| Formula | Case | Theory | Distance from the Sn atom to its nearest neighbour, As (charge +1) [Å] | Displacement of the Sn atom from the lattice site (charge +1) [Å] | Distance from the Sn atom to its nearest neighbour, As (charge 0) [Å] | Displacement of the Sn atom from the lattice site (charge 0) [Å] | Distance from the Sn atom to its nearest neighbour, As (charge -1) [Å] | Displacement of the Sn atom from the lattice site (charge -1) [Å] |
|---|---|---|---|---|---|---|---|---|
| CuAu-I AlAs2Ga | point defect Sn_Ga, ordered alloy | DD-RSH-CAM | 2.58 | 0.01 | 2.64 | 0.15 | 2.63 | 1.03 |